Simulation summary

CrTe2, sheet, -1.6% uniaxial strain along a shortest lattice vector by GGA-PBE -> density of states within about 0.2 eV of the Fermi level 0.577 states/eV per atom, spin polarisation near the Fermi level 66.60 %, largest spin moment on one atom 2.688 μB
Nb1 W1 (Pm-3m, cubic) by LDA -> density of states within about 0.2 eV of the Fermi level 0.533 states/eV per atom, mean Fermi velocity 8.925 10⁵ m/s
osbornite (TiN), (001) biaxial strain, ε = +1.2% by GGA-PBE -> density of states within about 0.2 eV of the Fermi level 0.438 states/eV per atom, mean Fermi velocity 6.840 10⁵ m/s, energy relative to the unstrained cell 5.136 meV/atom, mean in-plane stress, positive in tension 7.056 GPa
rock-salt HfN (Fm-3m) by TPSS -> density of states within about 0.2 eV of the Fermi level 0.306 states/eV per atom, mean Fermi velocity 10.85 10⁵ m/s
Ga1 Si1 (I-4m2, tetragonal) by LDA (VWN) -> density of states within about 0.2 eV of the Fermi level 0.461 states/eV per atom, mean Fermi velocity 11.10 10⁵ m/s
Al1 As1 Fe1 N1 (P3m1, trigonal) by r²SCAN (remark: not the ground state) -> density of states within about 0.2 eV of the Fermi level 0.482 states/eV per atom, mean Fermi velocity 4.109 10⁵ m/s, spin polarisation near the Fermi level -54.71 %, largest spin moment on one atom 3.641 μB
Te4 Ti5 (I4/m, tetragonal) by r²SCAN+rVV10 -> density of states within about 0.2 eV of the Fermi level 0.717 states/eV per atom
Au1 In1 (Imma, orthorhombic) by vdW-DF-C09 -> density of states within about 0.2 eV of the Fermi level 0.321 states/eV per atom, mean Fermi velocity 10.26 10⁵ m/s
Fe1 Mn1 Ni1 (P3m1, trigonal) by GGA-PBEsol -> density of states within about 0.2 eV of the Fermi level 1.267 states/eV per atom, mean Fermi velocity 2.808 10⁵ m/s
Ag2 Co1 Sn1 (Fm-3m, cubic) by AM05 -> density of states within about 0.2 eV of the Fermi level 1.186 states/eV per atom, mean Fermi velocity 2.595 10⁵ m/s, spin polarisation near the Fermi level -70.14 %, largest spin moment on one atom 1.318 μB
Ag1 Bi1 In2 (Cmmm, orthorhombic), in the AgIn2Sn lattice by LDA (remark: doubtful) -> density of states within about 0.2 eV of the Fermi level 0.450 states/eV per atom, mean Fermi velocity 9.568 10⁵ m/s
CeRhCd2In3 (P-4m2) by GGA-PBE -> density of states within about 0.2 eV of the Fermi level 1.259 states/eV per atom, spin polarisation near the Fermi level 56.79 %, largest spin moment on one atom 0.550 μB